Computed values

Formula & Space group & System & Functional & Remark & Result \\
\hline
reaction Ir(cod)(Cp)* → Ir(cyclo[CCHCHCHCH])(cod)* + H* on Ir(111) precovered with 1.2 (Cp) per nm² & - & 1.61 nm² cell, cod: 1,5-cyclooctadiene & harmonic transition-state theory on RPBE//rev-vdW-DF2 & any barrier to entering the layer is left out; may be too fast, as any rise to the separated fragments isn't counted & log10 of the reaction probability per collision from the gas (300 °C, if the layer doesn't block it) -14.1 \\
MoSi2 & I4/mmm & cleavage through a sheet of Cr on Mo sites in the (001) plane, C11b structure, 2.44 Cr per nm² or 1 per 4 primitive cells of the plane, neutral cell, cut between atomic planes 1.33 Å apart, with Si outermost on both sides & r2SCAN meta-GGA & - & rigid separation energy (at a rigid opening of 0.25 Å) 0.396 J/m²; rigid separation energy (at a rigid opening of 0.45 Å) 1.022 J/m²; rigid separation energy (at a rigid opening of 0.58 Å) 1.472 J/m²; rigid separation energy (at a rigid opening of 0.65 Å) 1.715 J/m²; rigid separation energy (at a rigid opening of 0.9 Å) 2.545 J/m²; rigid separation energy (at a rigid opening of 1.4 Å) 3.811 J/m² \\
hydroxylated m-HfO₂(1̄11) with terminal and bridging OH coverages of 2.3 and 2.3 nm⁻² & - & N atom (in C4H12N2Sn; bonded to 2 C and Sn, and to Hf of the surface) of the adsorbed product of the step O-H* + O-Sn(NMe2)3* → (O)2Sn(NMe2)2* + HNMe2 (earlier: Sn(NMe2)4 binds at O-H and loses NMe2 as HNMe2), adsorption density 0.76 nm⁻² & r2SCAN ΔSCF on r2SCAN+rVV10 geometries & not checked against measurements; the product may have lower forms & core-level N 1s binding-energy shift (relative to N bonded to 2 C and Sn in gaseous Sn(NMe2)4) 0.27 eV; initial-state part of the N 1s shift (relative to N bonded to 2 C and Sn in gaseous Sn(NMe2)4) 1.62 eV; final-state (screening) part of the N 1s shift (relative to N bonded to 2 C and Sn in gaseous Sn(NMe2)4) -1.35 eV \\
hafnium (Hf) & P6₃/mmc & fully relaxed (101̄0)[1̄21̄0] shear deformation & r2SCAN meta-GGA & - & shear modulus (at small strain) 62 GPa \\
amorphous In-Ga-Zn oxide (In:Ga:Zn = 3:1:1) & - & In atom (bonded to 5 O; to 6 O without the defect; 2.60 Å from the defect) at an O vacancy holding one H (charge +1; as H on metal; the missing O was bonded to 2 In and 1 Ga; nearest metals Ga at 1.8 Å, In at 2.1 Å, In at 2.6 Å, In at 3.2 Å and In at 3.7 Å) & r2SCAN meta-GGA & such values missed their lab check, which had only other elements; a learned potential made the glass & quadrupole coupling C_Q of ¹¹⁵In 250 MHz; field-gradient asymmetry η 0.31 \\
gaseous Fe(CO)4(PF3) & - & name: tetracarbonyl(trifluorophosphine)iron & G0W0@ωB97X-D3(BJ)//ωB97X-D3(BJ) & not checked against measurements & binding energy of occupied level 7 (counted from the highest, with levels of like energy grouped) 15.1 eV; binding energy of occupied level 8 (counted from the highest, with levels of like energy grouped) 15.9 eV; binding energy of occupied level 9 (counted from the highest, with levels of like energy grouped) 15.9 eV; binding energy of occupied level 10 (counted from the highest, with levels of like energy grouped) 16.2 eV; binding energy of occupied level 11 (counted from the highest, with levels of like energy grouped) 16.6 eV; binding energy of occupied level 12 (counted from the highest, with levels of like energy grouped) 16.9 eV \\
AlH₃(N(CH₃)₃) on the F-covered Ru(0001) surface (11.8 F nm⁻²) & - & supercell area of 1.02 nm² & RPBE//rev-vdW-DF2 & the same calculation in rev-vdW-DF2 missed its lab check on clean surfaces; an adsorbed state may be short-lived; it may split as it lands & adsorption energy (negative if bound) -3.09 eV \\
an adatom of I on free-standing monolayer 2H-MoSe2 & - & - & HSE06 hybrid DFT & a charge is only barely stable; such values missed their lab check & transition level above valence band (+1/0) 0.02 eV; transition level below conduction band (+1/0) 1.95 eV; transition level relative to the vacuum level (+1/0) -5.70 eV \\
the reaction SiH3I* → SiH3* + I* on Si/Ti-terminated C54-TiSi2(131) (axes a < b < c) & - & - & rev-vdW-DF2 & this method missed its lab check; it probably has a faster way to split; no saddle, as the path falls straight to the products; the top lies below the separated reactants or products & energy of the proposed path's top above the adsorbed reactant -0.03 eV; energy of the proposed path's top relative to the gas-phase reactant -1.79 eV \\
clean InAs (110) & - & neutral B atom on In's site, 1.57 nm² supercell & r2SCAN+rVV10 & - & mean length of the B atom's bonds to the host (in the top atomic layer) 2.06 Å; mean length of the B atom's bonds to the host (in the second atomic layer) 2.16 Å; mean length of the B atom's bonds to the host (in the third atomic layer) 2.17 Å; mean length of the B atom's bonds to the host (in the fourth atomic layer) 2.18 Å; mean length of the B atom's bonds to the host (in the sixth atomic layer) 2.18 Å \\
bare α-quartz SiO2(0001), closed by siloxane bridges & - & etch step (*O)2SiF2 + HF(g) + HF(g) → (*O)SiF3 + *OH + HF(g) (HF breaking the Si-O back bond, with a second HF as the proton's relay; once the site has reacted with 2 HF), 1.44 nm² cell & transition-state theory on r2SCAN+rVV10 & this method missed its lab check on barriers & log10 of the rate constant of crossing the barrier in s⁻¹ (from the adsorbed state, 25 °C) 0.0; log10 of the rate constant of crossing the barrier in s⁻¹ (from the adsorbed state, 250 °C) 4.8; log10 of the rate constant of crossing the barrier in s⁻¹ (from the adsorbed state, 600 °C) 7.3 \\
the gas-phase oxidative addition PtCl2(CO) + HF → PtHCl2F(CO) & - & - & PW6B95-D3(BJ)//ωB97X-D3(BJ) & the same calculation in ωB97M-V missed its lab check on transition metals' reaction enthalpies; a species has a lower, rearranged form & reaction enthalpy at 298 K 67.1 kJ/mol \\
Al₂SbAs & P4̄m2 & Na at an interstitial site, ordered phase of the alloy & DD-RSH-CAM & a lower state may be missing; this method missed its lab check & highest stable charge 1 e; lowest stable charge 0.00 e \\
nickel disilicide (NiSi₂) & Fm3̄m & random distribution of Al on the Si sublattice, 2.9 defects per 100 lattice sites, i.e. 4% of the Si sublattice & DFT (PBEsol) & - & density of states at the Fermi level 0.26 states/(eV atom) \\
clean (110) surface of RuAl & - & C atom (bonded to 3 H and Si; one of 3 alike) of intact adsorbed SiMe3(NMe2), adsorption density 1.00 nm⁻² & r2SCAN ΔSCF on r2SCAN+rVV10 geometries & not checked against measurements; the hole is probably overscreened in this small cell; a charge-transfer final state, so the main line may lie higher & core-level C 1s binding-energy shift (relative to C bonded to 3 H and Si in gaseous SiMe3(NMe2), after adding the adsorbate-free surface's work function) 0.24 eV \\
β-Ga2O3 & C2/m & Al on Ga's site next to Li on Ga's site, charge +1, spin 3/2, on the Ga site with 4 O at a mean 1.84 Å and the Ga site with 6 O at a mean 2.00 Å, about C1 symmetry, nucleus: O with 2 Ga at 1.89 to 2.01 Å and 1 Li at 1.93 Å, 3.05 Å from the atom with the most spin & HSE06 hybrid DFT & the ground state is unsure & net p spin on the atom (in its PAW sphere) 0.665 electrons \\
an O vacancy near the interface of amorphous La2O3 on amorphous HfO2 & - & 5.4 Å into the amorphous HfO2 from interface 1, at a site bonded to 3 Hf, Fermi level at the VBM of amorphous La2O3, against O2 molecules & HISS & one site in one model; the carrier is trapped on other atoms nearby; not checked against measurements & formation energy (charge -1) 11.42 eV \\
molybdenum phosphide (MoP) & P6̄m2 & Ge hopping between interstitial positions & r2SCAN meta-GGA & - & Bader charge of Ge (in the lowest state) -0.24 e; magnetic moment of Ge (in the lowest state) 0 μB; relaxation volume (in the lowest state) 20.7 Å³; shortest Ge-P distance (in the lowest state) 2.47 Å; shortest Ge-Mo distance (in the lowest state) 2.49 Å \\
polar Pca2₁ ZrO₂ with cation-site fractions of 6.25% La and 6.25% Ta & - & biaxially strained (0%) (001) film, single Zr₂₈La₂Ta₂O₆₄ SQS, coherent polarization reversal through the tetragonal structure & r2SCAN meta-GGA & the same calculation in r2SCAN+rVV10 missed its lab check; real films switch at far lower fields & intrinsic coercive field from the path's steepest slope (forward) 9.2 MV/cm; intrinsic coercive field from the path's steepest slope (backward) 6.5 MV/cm \\
alpha-alumina & R3̄c & vacancy–Zn complex (V_O–Zn_Al), charge +2, spin 1/2, about C1 symmetry, nucleus: O with 3 Al at 1.87 to 2.02 Å and 1 Zn at 2.00 Å, with the most spin & HSE06 hybrid DFT & - & isotropic ¹⁷O hyperfine coupling a -28.9 MHz; axial ¹⁷O hyperfine coupling b (A∥ = a + 2b) -34.3 MHz; quadrupole coupling eQVzz/h of ¹⁷O -4.60 MHz; field-gradient asymmetry η 0.51; net spin on the atom (in its Voronoi cell) 0.204 electrons; net s spin on the atom (in its PAW sphere) 0.005 electrons \\
vacuum-separated Hf₀.₅Zr₀.₅O₂ (001) slab containing 6 cation layers and constructed from the monoclinic structure (space group P21/c) & - & Hf and Zr in alternate planes, 2×1 cell, bare, doped with 1 Ce for Hf per 53 Å² cell, dopants in the second cation layer at the face with the lower vacuum level before doping & r2SCAN on r2SCAN+rVV10 geometries & not checked against measurements & solution energy (taking up fluorite CeO2 and giving off monoclinic HfO2) 0.608 eV per Ce; change on doping in the vacuum-level step (face with the higher vacuum level before doping minus face with the lower vacuum level before doping) 0.00 eV \\
β-silicon nitride & P6₃/m & Mg–Hf complex (Mg_Si–Hf_Si), spin-polarized, total moment 0 μB at charge state 0 and 1 μB at charge state -1 & HISS & a lower electronic state was found; such values missed their lab check & vertical emission energy if radiative (electron capture at charge 0) 1.52 eV; vertical photoionization energy (hole release from charge 0) 5.10 eV \\
GB diffusion of In in the Σ5 (210)[001] symmetric tilt GB of fcc Rh & - & - & r2SCAN meta-GGA & this method missed its lab check & migration barrier of the pair of substitutional In and a vacancy on Rh sites (along [001]) 1.84 eV; migration barrier of the pair of substitutional In and a vacancy on Rh sites (along [1-20]) 2.09 eV; migration barrier of the In interstitial or interstitialcy (along [001]) 1.53 eV; migration barrier of the In interstitial or interstitialcy (along [1-20]) 2.09 eV \\
CH₃CH₂OH* → CH₃CHOH* + H* on Mo(110) already carrying 1.7 × 10¹⁴ C₆H₆/cm² & - & supercell area of 1.75 nm² & optB88-vdW//rev-vdW-DF2 & not checked against measurements & reaction energy (each species adsorbed separately) -0.27 eV \\
bare AlN(101̄0) slab & - & etch step SF6(g) → 3 F (each on 1 Al) + SF3 (on 1 N) (SF6 breaking its S-F bond), cell area 0.93 nm² & RPBE//r2SCAN+rVV10 & not checked against measurements & adsorption energy before reaction (negative if bound) 0.22 eV; reaction energy (from the separated reactants to the product) -4.82 eV \\
SrO & Fm-3m & (110) surface, 16.4 Å slab, with a stepped cut in a cell of 5.16 × 7.30 Å, for the O atom 1.71 Å below the outermost atom & r2SCAN meta-GGA & - & Bader charge -1.52 e; shortest O-Sr distance 2.407 Å \\
bilayer of GaSe-type Ga2SSe (S-Ga-Ga-Se from the bottom) on GaSe midway between AbbA BaaB and AbbA CbbC stacking & - & sites labeled bottom to top, uppercase for anions and lowercase for cations, strained to the same lattice parameter & r2SCAN+rVV10 & not checked against measurements & energy relative to AbbA BaaB stacking 14.57 meV per unit cell; interlayer spacing between the facing atomic planes 3.357 Å; electrostatic potential step (vacuum above minus below) 214.9 mV \\
Zn interstitial in a-SrTiO₃ & - & total charge +2, E_F halfway between the band edges, sample mean over cells with the metal at each cell's lowest-energy site & r2SCAN+rVV10 on r2SCAN geometries & not checked against measurements; a learned potential made the glass & solution energy (against bulk Zn) -1.02 eV; solution energy (against a free Zn atom) -2.70 eV \\
gaseous Co(CF3)(CO)4 & - & name: tetracarbonyl(trifluoromethyl)cobalt & ωB97X-D3(BJ) & - & Hirshfeld charge on the Co atom -0.05 e; Hirshfeld charge on the trifluoromethyl ligand -0.19 e; least positive Hirshfeld charge on one carbonyl ligand 0.05 e; most positive Hirshfeld charge on one carbonyl ligand 0.08 e \\
reaction Ti(N(CH3)2)2Cl2* → Ti(N(CH3)2)Cl2* + N(CH3)2* on Al-terminated Al3Ti(110) precovered with 17.1 H per nm² & - & supercell area of 1.4 nm² & rev-vdW-DF2 & the layer rearranges into a higher form than its reference, and a lower one may exist; the search may have missed a lower arrangement of the layer & Ti-N distance in the transition state (breaking bond) 3.40 Å; magnitude of the transition state's imaginary frequency (rigid slab) 42 cm-1; net Bader charge on the adsorbate in the transition state -0.70 e; zero-point correction to the forward barrier -0.04 eV \\
vapor-phase conversion of Hf(CH₃)₂I₂ and Al(CH₃)₃ into Hf(CH₃)₃I and Al(CH₃)₂I by exchange of ligands & - & - & collision-limit rate theory on CCSD(T)//ωB97X-D3(BJ) & not checked against measurements; no saddle was found, and the real rate may be far lower & log10 of an upper bound on the rate constant in cm³ molecule⁻¹ s⁻¹ (100 °C, high-pressure limit) -13.4; log10 of an upper bound on the rate constant in cm³ molecule⁻¹ s⁻¹ (200 °C, high-pressure limit) -12.4; log10 of an upper bound on the rate constant in cm³ molecule⁻¹ s⁻¹ (300 °C, high-pressure limit) -11.7; log10 of an upper bound on the rate constant in cm³ molecule⁻¹ s⁻¹ (400 °C, high-pressure limit) -11.2 \\
magnesium oxide (MgO) & Fm3̄m & Ti at the Mg position, charge 0, spin 1, about C2h symmetry, nucleus: O with 6 Mg at 2.10 to 2.11 Å, 4.7 Å from the atom with the most spin, mean of 12 alike & DD-PBE0 on HSE06 geometries & - & isotropic ¹⁷O hyperfine coupling a -0.27 MHz; axial ¹⁷O hyperfine coupling b (A∥ = a + 2b) -0.12 MHz; quadrupole coupling eQVzz/h of ¹⁷O 0.09 MHz; net spin on the atom (in its Voronoi cell) 0.001 electrons \\